Q: What does r2SCAN+SOC give for the (110) surface of Hg2STe (I-42d) (8.8 Å film)?
A: The ionization potential is 5.4 eV.

Task: estimate the vdW-DF-cx result for CuBiO3 (Pnma, No. 62) (remark: doubtful: it includes the strain energy of another functional's geometry).
Answer: formation energy -0.9 eV per atom

Task: estimate the r2SCAN result for MgAgO2 (Cmmm, No. 65).
Answer: K0 139 GPa

Q: What does r2SCAN give for ScZnIn (P-62m)?
A: The DOS near EF (about ±0.2 eV) is 0.648 states/eV per atom.

Task: estimate the LDA result for a two-dimensional structure of ScTeI (Pmmn, No. 59) (1 layer).
Answer: ionization potential 5.4 eV

Task: estimate the PBEsol result for the (110) Ti2CrRh surface (P4/mmm, No. 123) (8.5 Å film).
Answer: net spin moment 0.3 μ_B/atom

Q: What does HSE06 give for the (11-20) Mg4IrPtSi2 surface (P-6m2, No. 187) (10.5 Å film)?
A: The DOS near EF (about ±0.2 eV) is 0.228 states/eV per atom.

Q: What does PBEsol give for a slab cut parallel to the (010) plane of Al2Cu (about 8 Å thick ({110} on the underlying cubic axes))?
A: The lattice constant a is 4.596 Å, the cell parameter along the b axis is 6.661 Å, the average nearest-neighbor distance ⟨dNN⟩ is 2.551 Å and the separation of the outermost nuclei along the surface normal is 7.051 Å.

Task: estimate the PET-MAD-S 1.6 (machine-learned potential) result for In4GaP2As3 (C2, No. 5).
Answer: K0 61 GPa

Task: estimate the PBEsol result for InAl2PSb2 (P3m1).
Answer: elastic stiffness c33 110.8 GPa, elastic stiffness c44 24.30 GPa, isotropic Poisson ratio (VRH) 0.290, empirical Vickers hardness estimate 4.108 GPa, isotropic aggregate VP 4.559 km/s and speed of sound (shear waves, polycrystal) 2.481 km/s

Q: What does PET-OMat-S (machine-learned potential) give for Hf3ZrIr4Sb4 (P-42m, No. 111)?
A: The mean atomic volume is 22 Å³ per atom.

Q: What does PBEsol give for a neutral Ti vacancy in Ti2Ni9Zn (P4/mmm) (48-atom cell)?
A: The DOS spin polarization near EF is -25.17 %.